compound & system & functional & remark & core-level Al 2p3/2 binding-energy shift (relative to the substrate's own line) [eV] \\
\hline
hydroxylated α-Al$_2$O$_3$(0001) surface with 5.1 terminal and 5.1 bridging OH groups per nm² & surface Al atom (bonded to 3 O, and to Cl of the adsorbate; 1.7 Å below the adsorbate-free surface's top heavy atom) beside reacted BCl3 (split into BCl2 (on O) and Cl (on Al)), adsorbed at a surface density of 0.73 × 10¹⁴ per cm² & PBEsol ΔSCF on r²SCAN+rVV10 geometries & its lab check passed, but had no case like this; other products may be lower & 0.07 \\